DFT results

LDA predicts that a (11-20) film of ScAuIn (about 9 Å thick) has a work function of 4.56 eV.
r2SCAN gives the (100) surface of SrAg2Te2 (space group I4/mmm) (4.2 Å film) an ionization potential of 3.89 eV.
HSE06 predicts that the (110) facet of Zr2VN2 (space group C2/m) (8.2 Å film) has a density of states within about 0.2 eV of the Fermi level of 0.422 states/eV per atom.
HSE06 predicts that the (110) facet of Pb2CdSeTe2 (space group C2/m) (8.3 Å film) has a mean distance to the nearest neighbour of 2.809 Å, a distance between the film's outermost nuclei of 7.161 Å and a shortest distance between two atoms of 2.676 Å.
HSE06 gives the (001) facet of ScPtGe (space group Pnma) (3.7 Å film) (remark: doubtful: it includes the strain energy of another functional's geometry) a surface energy of 1.67 J/m2.
LDA gives the (10-10) facet of SrIn5 (space group P6/mmm) (4.5 Å film) (remark: doubtful) a density of states within about 0.2 eV of the Fermi level of 0.596 states/eV per atom.
vdW-DF-cx gives the (001) surface of AgAs2 (space group P21/c) (15.4 Å film) an electron affinity of 4.79 eV.
r2SCAN predicts that the (001) facet of Ba2CuO4 (space group I4/mmm) (6.4 Å film) has a density of states within about 0.2 eV of the Fermi level of 0.693 states/eV per atom.
optB88-vdW gives the (100) facet of SiSn (space group C2) (3.8 Å film, hydrogen-capped) an electron affinity of 2.76 eV.
PET-OMat-S (machine-learned potential) predicts that MgInBi (space group Pnma) has a formation energy of -0.10 eV/atom.
rVV10 gives a neutral Ar interstitial in LiRhSe2 (space group P-3m1) (36-atom cell) an onset of strong absorption (10 per μm) of 0.780 eV, a reflectance at 589 nm of 48.83 %, an extinction coefficient at 589 nm of 2.657 and a refractive index at 193 nm of 1.675.
SevenNet-0 (machine-learned potential) gives Sb substituting for Se in PbB2Se4 (space group I422) (1 in 16) a substitution energy of 1.23 eV.
PBEsol gives the (010) facet of CsLiPbSe2 (space group C2/m) (9.0 Å film) a surface energy of 0.22 J/m2.
rVV10 gives an ultrathin sheet of Pt3SeS5 (space group Cm) (1 layer) a cleavage energy of 0.48 J/m2.
HSE03 predicts that Ba2IrO3 (space group Immm) has a theoretical band gap of 0.00 eV.
mBEEF gives a neutral Co vacancy (V_Co) (next to 10 Co and 2 Cr) in CrCo7 (space group Fm-3m) (32-atom cell) a density of states within about 0.4 eV of the Fermi level of 0.830 states/eV per atom, a spin polarisation near the Fermi level of 3.41 %, a net spin moment of the cell of 51.6 μB and a largest spin moment on one atom of 2.197 μB.
SevenNet-0+D3(BJ) (machine-learned potential) gives YBi2Cu3O6 (space group C2/m) a volume of 16.6 Å³/atom.
HSE12s predicts that Cd substituting for Al in A15 Nb3Al (space group Pm-3n) (6.25% Cd) has a density of states within about 0.4 eV of the Fermi level of 0.949 states/eV per atom.
r2SCAN+D3(BJ) predicts that Zr4Se3Te5 (space group Pm) has a theoretical band gap of 0.00 eV.
r2SCAN+rVV10 gives a substitutional In impurity at the Sn site (In_Sn) in Hf2ZrSnSe8 (space group P3m1) (1 in 4) (remark: doubtful) a net spin moment of the cell of 0.934 μB.
AM05 predicts that the (10-10) facet of Au2Sn3 (space group R-3c) (8.4 Å film) has a work function of 4.06 eV.
r2SCAN+rVV10 predicts that a neutral P vacancy (site 8 of 8) in InGa3Al4P8 (space group R3m) (48-atom cell) has a theoretical gap between filled and empty levels of 0.000 eV.
HSE06 predicts that YCo2Ga2 (space group P4/nmm) has a theoretical band gap of 0.00 eV.
rev-vdW-DF2 gives a substitutional Zr impurity at the Ti site (Zr_Ti) in Hf2TiO6 (space group P42/mnm) (1 in 4) a theoretical widest gap near the Fermi level of 2.637 eV and a theoretical gap between filled and empty levels of 2.637 eV.
r2SCAN+SOC gives Sn3Ge2Si7 (space group Cm) (remark: doubtful: the average over energy may be far from the value at the Fermi level itself, and can even change the other way) a density of states within about 0.4 eV of the Fermi level of 0.082 states/eV per atom.
HSE06 gives a substitutional Fe impurity at the Pt site (Fe_Pt) in RhPtSi (space group F-43m) (1 in 8) a substitution energy of 1.45 eV.
PBEsol predicts that the (110) facet of WPd4Au (space group Pmmm) (9.1 Å film) has a work function of 5.15 eV.
HSEsol gives the (001) facet of Pd4As (space group P-421c) (5.7 Å film) a theoretical band gap of 0.00 eV.
r2SCAN+D3(BJ)-ATM+SOC predicts that Lu2S2Te (space group Immm) has a hole mass (harmonic mean over directions) of 0.350 m_e.
PBEsol gives Ca5Mg (space group P4/mmm) a volume of 37.4 Å³/atom.
HSE06 gives a substitutional Pb impurity at the Sn site (Pb_Sn) (site 1 of 4) in Ba2Ga3Sn5 (space group C222) (1 in 15) a density of states within about 0.4 eV of the Fermi level of 0.354 states/eV per atom.
PBEsol gives CuHgO2 (space group C2/m) a shortest distance between two atoms of 1.913 Å.